DFT results

According to HSE06 hybrid DFT, a vacant N site near the interface of SiO2 on both polar faces of Al0.25Ga0.75N (3.9 Å into the Al0.25Ga0.75N from interface 1, the metal face, (0001), of Al0.25Ga0.75N against SiO2, total charge +1, reaction: the N vacancy + H2 → 2 H on its cations) (remark: one path at one site in one model; the H2 is bound to the site; an end point may not be fully relaxed; the path dips below its end; not checked against measurements) has a reaction energy of -1.63 eV.
At the LC-ωPBE level, DB_As (back bonds to two Ga and one In) near the interface of Al2O3 with (110)-oriented In0.5Ga0.5As (1.0 Å into the In0.5Ga0.5As from interface 1, the upper (110) face of In0.5Ga0.5As against Al2O3, total charge 0, reaction: As• + H2O → As-OH + H) (remark: one path at one site in one model; the released atom ends up bonded, not free; an end point may not be fully relaxed; the path dips below its start; not checked against measurements) shows a reaction energy of 1.18 eV.
According to LC-ωPBE, a Ga dangling bond (backed by two Sb and one O) near the interface of Al2O3 on Ga-terminated GaSb(001) (0.2 Å into the GaSb from interface 1, the upper cation-terminated (001) face of GaSb against Al2O3, total charge 0, reaction: Ga• + HF → Ga-F + H) (remark: one path at one site in one model; the released atom ends up bonded, not free; an end point may not be fully relaxed; the path dips below its start; the reactants have a lower arrangement; the products have a lower arrangement; not checked against measurements) has a reaction energy of -0.77 eV.
According to r2SCAN meta-GGA, a Si dangling bond (backed by two O and one Si) near the interface of SiO2 on Si(110) (1.4 Å into the amorphous SiO2 from interface 1, total charge 0, reaction: Si-F + H2O → Si-OH + HF) (remark: one path at one site in one model; the products have a lower arrangement; not checked against measurements) has a reaction energy of 1.08 eV.